GGA-PBEsol predicts that the point defect Ti(As) in AsBr6Fr2Na in #225 (1 of 4 replaced) (remark: doubtful: the run may have ended in a false, metastable or unconverged electronic or spin state) has a substitution energy of -2.98 eV.
r2SCAN meta-GGA predicts that the point defect Cd(Ag) in Ag2Al7La2Sr in #12 (1 of 6 replaced) has a density of states within about 0.4 eV of the Fermi level of 0.388 states/eV per atom.
r2SCAN meta-GGA gives Fe3Mn2Ni5 in #10 (remark: doubtful: the cells may be in different spin or electronic states, so their differences needn't come from the stated change) a density of states within about 0.4 eV of the Fermi level of 0.620 states/eV per atom.
GGA-PBEsol predicts that Pd7Te in Fm-3m has a density of states within about 0.4 eV of the Fermi level of 1.210 states/eV per atom, a shear modulus (Hill average) of 37.22 GPa, a Young's modulus (Hill average) of 104.6 GPa, an elastic constant C11 of 208.8 GPa, an elastic constant C12 of 172.3 GPa and an elastic constant C44 of 59.77 GPa.
HSE06 hybrid DFT gives the (100) surface plane of CoCu8 in #139 (11.3 Å thin film) a density of states within about 0.2 eV of the Fermi level of 0.221 states/eV per atom, a spin polarisation near the Fermi level of -4.86 % and a largest spin moment on one atom of 1.974 μB.
EAM (force field) predicts that Mg2TiZr2 in #139 has a volume of 21.2 Å³ per atom.
GGA-PBEsol predicts that a slab model of the (001) surface of CuNi (approximately 8 Å in thickness, {10-11}-oriented with respect to the parent hexagonal axes) has a work function of 4.47 eV.
HSE06 hybrid DFT predicts that the (100) surface of Cs2ReFBr5 in I4mm (11.2 Å film) (remark: not the ground state) has a largest spin moment on one atom of 1.658 μB.
r2SCAN+rVV10 gives Mn substituting for Ti in Tl2InTiCl6 in R-3 (1 in 4) (remark: doubtful: the reference from which the result counts may be unsound) a substitution energy of 0.81 eV.
r2SCAN meta-GGA gives Sc substituting for Zr in ZrSi2 in Cmcm (10% Sc) a lattice constant a of 3.693 Å, a lattice constant b of 14.88 Å, a lattice constant c of 3.657 Å, a mean distance from the doped site to its 10 nearest neighbours of 2.806 Å and a change in volume per atom of 0.018 %.
r2SCAN meta-GGA predicts that the point defect Bi(Ge) (4-fold site) in titanite-type CaGe2O5 in #15 (1 of 8 replaced) has a net spin moment of the cell of 1 μB and a largest spin moment on one atom of 0.208 μB.
r2SCAN+SOC predicts that the (010) surface plane of RuScTa2 in #71 (6.7 Å thin film) has a density of states within about 0.2 eV of the Fermi level of 1.001 states/eV per atom.
r2SCAN meta-GGA gives C3NSi2Ti8 in #8 a density of states within about 0.4 eV of the Fermi level of 0.441 states/eV per atom and an energy of mixing from Ti4SiN2 and Ti4SiC2 in the Cmcm structure of -7.064 meV/atom.
GGA-PBEsol gives CeI4Sr in #15 (remark: doubtful) a density of states within about 0.4 eV of the Fermi level of 1.327 states/eV per atom.
HSE06 hybrid DFT predicts that In3La2SSe5Y in #1 has a calculated band gap of 1.64 eV.
DFT-LDA predicts that the point defect Zn(Se) in β-InSe (1 of 16 replaced) (remark: doubtful: it includes the strain energy of another functional's geometry) has a substitution energy of 2.74 eV.